HSE06 on r²SCAN geometries run on amorphous In-Ga oxide (In:Ga = 1:5), O atom (bonded to 2 In and 2 Ga; 2.64 Å from the defect) at interstitial H (charge +1; as a hydroxyl; nearest metals Ga at 2.3 Å, Ga at 2.5 Å, Ga at 2.5 Å, Ga at 2.7 Å and Ga at 3.2 Å) (remark: such values missed their lab check; a learned potential made the glass) finished: electric quadrupole coupling constant C_Q of the O-17 nucleus = -2.73 MHz
HSE06 on r²SCAN geometries run on amorphous-phase In2O3, O atom (bonded to 4 In; 3.27 Å from the defect) at interstitial H (charge -1; as a hydroxyl; nearest metals In at 2.6 Å, In at 2.7 Å, In at 2.7 Å, In at 2.9 Å and In at 3.5 Å) (remark: such values missed their lab check; a learned potential made the glass; it may ionize in a larger cell; metals trap two of the electrons, and in HSE06 such forms are almost never as stable as charge +1; includes a lasting rearrangement of the glass) finished: electric quadrupole coupling constant C_Q of the O-17 nucleus = -1.84 MHz
LAK on r²SCAN geometries run on amorphous In-Ga oxide (In:Ga = 1:2), O atom (neighbours Ga at 1.85 Å (which has 4 O), In at 2.08 Å (5 O), In at 2.19 Å (6 O); 2.56 Å from the defect) at interstitial H (charge -1; as H on metal; nearest metals Ga at 1.5 Å, Ga at 2.8 Å, Ga at 3.0 Å, Ga at 3.3 Å and In at 3.4 Å) (remark: such values missed their lab check; a learned potential made the glass; usually not the lowest form at this charge) finished: electric quadrupole coupling constant C_Q of the O-17 nucleus = 5.08 MHz, η_Q = 0.68
LAK on r²SCAN geometries run on a-GaZnO (Ga:Zn = 2:1), O atom (bonded to 2 Ga and 2 Zn; 2.91 Å from the defect) (the higher in coupling of 2 such) at an O vacancy holding one H (charge +1; as H on metal; the missing O was bonded to 3 Ga; nearest metals Ga at 1.6 Å, Ga at 2.7 Å, Ga at 3.2 Å, Ga at 3.4 Å and Zn at 3.4 Å) (remark: such values missed their lab check; a learned potential made the glass) finished: electric quadrupole coupling constant C_Q of the O-17 nucleus = 2.25 MHz
HSE06 on r²SCAN geometries run on reduced-density amorphous InGaZnO4 (ρ = 5.24 g cm⁻³), O atom (bonded to 1 Ga and 2 Zn; 3.42 Å from the defect) at interstitial H (charge -1; as a hydroxyl; nearest metals Zn at 2.6 Å, In at 2.7 Å, Ga at 3.4 Å, Ga at 3.5 Å and Zn at 3.6 Å) (remark: such values missed their lab check; a learned potential made the glass; metals trap two of the electrons, and in HSE06 such forms are almost never as stable as charge +1; includes a lasting rearrangement of the glass) finished: electric quadrupole coupling constant C_Q of the O-17 nucleus = 5.29 MHz
LAK on r²SCAN geometries run on a-GaZnO (Ga:Zn = 1:1), O atom (bonded to 1 Ga and 2 Zn; 3.15 Å from the defect) at an O vacancy holding two H (charge 0; as two H on metals; the missing O was bonded to 1 Ga and 2 Zn; nearest metals Ga at 1.8 Å, Zn at 2.0 Å, Zn at 2.1 Å, Zn at 2.8 Å and Zn at 3.7 Å) (remark: such values missed their lab check; a learned potential made the glass) finished: electric quadrupole coupling constant C_Q of the O-17 nucleus = 4.80 MHz
LAK on r²SCAN geometries run on a-InGaO (In:Ga = 2:1), O atom (bonded to 1 In and 2 Ga; 2.96 Å from the defect) at interstitial H (charge -1; as a hydroxyl; nearest metals Ga at 2.4 Å, In at 2.7 Å, In at 2.8 Å, Ga at 2.8 Å and In at 3.0 Å) (remark: such values missed their lab check; a learned potential made the glass; it may ionize in a larger cell; metals trap two of the electrons, and in HSE06 such forms are almost never as stable as charge +1) finished: electric quadrupole coupling constant C_Q of the O-17 nucleus = 4.91 MHz
LAK on r²SCAN geometries run on amorphous In-Zn oxide (In:Zn = 1:2), O atom (bonded to 1 In and 3 Zn; 3.72 Å from the defect) at an O vacancy (charge +2; the missing O was bonded to 1 In and 3 Zn; nearest metals Zn at 2.1 Å, Zn at 2.3 Å, In at 2.6 Å, Zn at 2.9 Å and Zn at 2.9 Å) (remark: such values missed their lab check; a learned potential made the glass; the sign means little, as η is near 1) finished: electric quadrupole coupling constant C_Q of the O-17 nucleus = 2.10 MHz
LAK on r²SCAN geometries run on a-InGaO (In:Ga = 3:1), O atom (bonded to 3 In and 1 Ga; 3.01 Å from the defect) at interstitial H (charge -1; as H on metal; nearest metals Ga at 1.7 Å, In at 2.3 Å, Ga at 2.9 Å, Ga at 3.2 Å and In at 3.3 Å) (remark: such values missed their lab check; a learned potential made the glass; usually not the lowest form at this charge; the sign means little, as η is near 1) finished: electric quadrupole coupling constant C_Q of the O-17 nucleus = -1.51 MHz
LAK on r²SCAN geometries run on amorphous In-Ga-Zn oxide (In:Ga:Zn = 4:1:1), O atom (bonded to 3 In and 1 Zn; 2.87 Å from the defect) at an O vacancy holding one H (charge -1; as H on metal; the missing O was bonded to 2 In, 1 Ga and 1 Zn; nearest metals Zn at 2.0 Å, In at 2.2 Å, In at 2.3 Å, Ga at 2.5 Å and Ga at 3.3 Å) (remark: such values missed their lab check; a learned potential made the glass; it may ionize in a larger cell; metals trap two of the electrons, and in HSE06 such forms are almost never as stable as charge +1) finished: electric quadrupole coupling constant C_Q of the O-17 nucleus = 3.57 MHz
HSE06 on r²SCAN geometries run on amorphous In-Ga-Zn oxide (In:Ga:Zn = 2:3:1), O atom (bonded to 2 In, 1 Ga and 1 Zn; to 2 In and 1 Ga without the defect; 3.91 Å from the defect) at interstitial H (charge -1; as a hydroxyl; nearest metals Zn at 2.4 Å, Ga at 2.6 Å, In at 2.7 Å, In at 2.8 Å and Ga at 3.0 Å) (remark: such values missed their lab check; a learned potential made the glass; it may ionize in a larger cell; metals trap two of the electrons, and in HSE06 such forms are almost never as stable as charge +1) finished: electric quadrupole coupling constant C_Q of the O-17 nucleus = -3.38 MHz
r²SCAN run on amorphous phase of In-Ga-Zn-O with 1:4:1 cation stoichiometry, O atom (bonded to 2 In, 1 Ga and 1 Zn; to 1 In, 1 Ga and 1 Zn without the defect; 3.78 Å from the defect) at an O vacancy holding one H (charge -1; as H on metal; the missing O was bonded to 1 In and 2 Ga; nearest metals In at 1.7 Å, Ga at 1.9 Å, Ga at 1.9 Å, Ga at 3.2 Å and Ga at 3.6 Å) (remark: such values missed their lab check; a learned potential made the glass; metals trap two of the electrons, and in HSE06 such forms are almost never as stable as charge +1) finished: electric quadrupole coupling constant C_Q of the O-17 nucleus = -3.02 MHz, η_Q = 0.65
HSE06 on r²SCAN geometries run on a-InZnO (In:Zn = 2:1), O atom (bonded to 4 In; 3.25 Å from the defect) at an O vacancy (charge 0; the missing O was bonded to 2 In and 1 Zn; nearest metals In at 1.5 Å, In at 1.9 Å, Zn at 2.1 Å, Zn at 3.6 Å and In at 3.6 Å) (remark: such values missed their lab check; a learned potential made the glass; includes a lasting rearrangement of the glass) finished: electric quadrupole coupling constant C_Q of the O-17 nucleus = 2.36 MHz
LAK on r²SCAN geometries run on amorphous phase of In-Ga-Zn-O with 1:2:1 cation stoichiometry, O atom (bonded to 1 In, 1 Ga and 1 Zn; 3.31 Å from the defect) at an O vacancy (charge 0; the missing O was bonded to 1 In, 1 Ga and 1 Zn; nearest metals Ga at 1.6 Å, Zn at 1.8 Å, In at 2.5 Å, Zn at 3.2 Å and Ga at 3.3 Å) (remark: such values missed their lab check; a learned potential made the glass) finished: electric quadrupole coupling constant C_Q of the O-17 nucleus = 5.01 MHz
r²SCAN run on a-GaZnO (Ga:Zn = 5:1), O atom (bonded to 3 Ga at 1.86 to 1.90 Å) (the 3rd highest in coupling of 3 such), defect-free, melt-quenched sample 7 (remark: such values missed their lab check; a learned potential made the glass) finished: electric quadrupole coupling constant C_Q of the O-17 nucleus = 5.61 MHz, η_Q = 0.06
LAK on r²SCAN geometries run on amorphous phase of In-Ga-Zn-O with 2:1:3 cation stoichiometry, O atom (bonded to 1 In, 1 Ga and 2 Zn; 2.66 Å from the defect) at an O vacancy holding one H (charge -1; as H on metal; the missing O was bonded to 2 In and 1 Ga; nearest metals In at 1.9 Å, Ga at 1.9 Å, In at 2.4 Å, Zn at 2.6 Å and Zn at 3.3 Å) (remark: such values missed their lab check; a learned potential made the glass; it may ionize in a larger cell; metals trap two of the electrons, and in HSE06 such forms are almost never as stable as charge +1) finished: electric quadrupole coupling constant C_Q of the O-17 nucleus = 2.19 MHz
LAK on r²SCAN geometries run on amorphous phase of In-Ga-Zn-O with 10:1:1 cation stoichiometry, O atom (bonded to 2 In and 1 Ga; 2.24 Å from the defect) at an O vacancy (charge +2; the missing O was bonded to 3 In; nearest metals In at 1.8 Å, In at 2.4 Å, In at 2.5 Å, In at 3.2 Å and In at 3.3 Å) (remark: such values missed their lab check; a learned potential made the glass) finished: electric quadrupole coupling constant C_Q of the O-17 nucleus = 5.11 MHz
r²SCAN run on amorphous phase of In-Ga-Zn-O with 3:2:1 cation stoichiometry, O atom (bonded to 1 Ga and 2 Zn; 1.98 Å from the defect) at interstitial H (charge +1; as a hydroxyl; nearest metals In at 2.6 Å, In at 2.7 Å, In at 2.7 Å, Ga at 2.8 Å and In at 3.0 Å) (remark: such values missed their lab check; a learned potential made the glass) finished: electric quadrupole coupling constant C_Q of the O-17 nucleus = -4.13 MHz, η_Q = 0.48
r²SCAN run on amorphous phase of In-Ga-Zn-O with 3:1:2 cation stoichiometry, O atom (bonded to 1 In, 1 Ga and 2 Zn; 3.04 Å from the defect) at interstitial H (charge -1; as H on metal; nearest metals Zn at 1.7 Å, In at 1.8 Å, In at 2.8 Å, In at 2.8 Å and Ga at 3.4 Å) (remark: such values missed their lab check; a learned potential made the glass; usually not the lowest form at this charge) finished: electric quadrupole coupling constant C_Q of the O-17 nucleus = -2.08 MHz, η_Q = 0.85
LAK on r²SCAN geometries run on a-GaZnO (Ga:Zn = 1:2), O atom (bonded to 1 Ga and 3 Zn; 3.41 Å from the defect) at an O vacancy (charge 0; the missing O was bonded to 2 Ga and 1 Zn; nearest metals Zn at 1.5 Å, Ga at 1.9 Å, Ga at 2.4 Å, Ga at 2.9 Å and Zn at 3.2 Å) (remark: such values missed their lab check; a learned potential made the glass; includes a lasting rearrangement of the glass) finished: electric quadrupole coupling constant C_Q of the O-17 nucleus = 3.42 MHz
LAK on r²SCAN geometries run on amorphous phase of In-Ga-Zn-O with 1:1:2 cation stoichiometry, O atom (bonded to 1 In, 1 Ga and 1 Zn; to 1 In, 1 Ga and 2 Zn without the defect; 2.11 Å from the defect) at an O vacancy (charge +2; the missing O was bonded to 1 In and 2 Zn; nearest metals Zn at 2.0 Å, Zn at 2.4 Å, In at 2.7 Å, Ga at 3.1 Å and Ga at 3.5 Å) (remark: such values missed their lab check; a learned potential made the glass) finished: electric quadrupole coupling constant C_Q of the O-17 nucleus = -3.62 MHz
r²SCAN run on amorphous Ga-Zn oxide (Ga:Zn = 1:5), O atom (bonded to 4 Zn at 1.95 to 2.03 Å) (the higher in coupling of 2 such), defect-free, quenched sample 7 (remark: such values missed their lab check; a learned potential made the glass) finished: electric quadrupole coupling constant C_Q of the O-17 nucleus = 2.83 MHz, η_Q = 0.47
LAK on r²SCAN geometries run on amorphous phase of In-Ga-Zn-O with 1:1:4 cation stoichiometry, O atom (bonded to 1 In and 3 Zn; 3.03 Å from the defect) at an O vacancy with one H 3.6 Å away (charge -1; as H on metal; the missing O was bonded to 2 In and 2 Zn; the metals nearest to the vacant site are In at 1.8 Å, In at 2.1 Å, Zn at 2.3 Å, Zn at 2.4 Å and In at 3.5 Å) (remark: such values missed their lab check; a learned potential made the glass; it may ionize in a larger cell; metals trap two of the electrons, and in HSE06 such forms are almost never as stable as charge +1; the sign means little, as η is near 1) finished: electric quadrupole coupling constant C_Q of the O-17 nucleus = -1.79 MHz
r²SCAN run on a-InZnO (In:Zn = 1:1), O atom (bonded to 1 In and 2 Zn; 3.12 Å from the defect) at an O vacancy holding one H (charge -1; as H on metal; the missing O was bonded to 1 In and 2 Zn; nearest metals Zn at 1.8 Å, In at 2.4 Å, Zn at 2.4 Å, In at 3.4 Å and Zn at 3.7 Å) (remark: such values missed their lab check; a learned potential made the glass; it may ionize in a larger cell; metals trap two of the electrons, and in HSE06 such forms are almost never as stable as charge +1) finished: electric quadrupole coupling constant C_Q of the O-17 nucleus = -3.34 MHz, η_Q = 0.80
LAK on r²SCAN geometries run on amorphous phase of In-Ga-Zn-O with 2:1:2 cation stoichiometry, O atom (bonded to 2 In, 1 Ga and 1 Zn; 2.88 Å from the defect) at interstitial H (charge +1; as a hydroxyl; nearest metals In at 2.5 Å, In at 2.5 Å, In at 2.7 Å, Zn at 3.0 Å and In at 3.3 Å) (remark: such values missed their lab check; a learned potential made the glass) finished: electric quadrupole coupling constant C_Q of the O-17 nucleus = -2.59 MHz
r²SCAN run on amorphous In-Zn oxide (In:Zn = 5:1), O atom (bonded to 4 In at 2.12 to 2.30 Å), defect-free, quenched sample 7 (remark: such values missed their lab check; a learned potential made the glass) finished: electric quadrupole coupling constant C_Q of the O-17 nucleus = -2.29 MHz, η_Q = 0.60
LAK on r²SCAN geometries run on amorphous phase of In-Ga-Zn-O with 3:1:1 cation stoichiometry, O atom (bonded to 3 In and 1 Ga; 3.95 Å from the defect) at an O vacancy with one H 2.9 Å away (charge -1; as H on metal; the missing O was bonded to 2 In, 1 Ga and 1 Zn; the metals nearest to the vacant site are Ga at 1.4 Å, In at 2.0 Å, In at 2.2 Å, Zn at 2.4 Å and Ga at 3.2 Å) (remark: such values missed their lab check; a learned potential made the glass; the structure isn't a minimum in HSE06; it may ionize in a larger cell; metals trap two of the electrons, and in HSE06 such forms are almost never as stable as charge +1) finished: electric quadrupole coupling constant C_Q of the O-17 nucleus = -1.54 MHz
r²SCAN run on a-InGaO (In:Ga = 1:1), O atom (bonded to 2 In and 1 Ga; 3.98 Å from the defect) at an O vacancy holding one H (charge -1; as H on metal; the missing O was bonded to 1 In and 2 Ga; nearest metals Ga at 1.6 Å, Ga at 1.6 Å, In at 2.3 Å, In at 3.4 Å and Ga at 3.6 Å) (remark: such values missed their lab check; a learned potential made the glass; metals trap two of the electrons, and in HSE06 such forms are almost never as stable as charge +1) finished: electric quadrupole coupling constant C_Q of the O-17 nucleus = 5.85 MHz, η_Q = 0.38
HSE06 on r²SCAN geometries run on amorphous In-Zn oxide (In:Zn = 1:5), O atom (bonded to 1 In and 3 Zn at 1.95 to 2.11 Å), defect-free, quenched sample 6 (remark: such values missed their lab check; a learned potential made the glass) finished: electric quadrupole coupling constant C_Q of the O-17 nucleus = -2.87 MHz